Simulation summary

[rSCAN] Ti₂ZrSi₂Ge (Cmmm), [100] axis strained uniaxially by +0.75%: cell volume per atom = 16.2 Å³/atom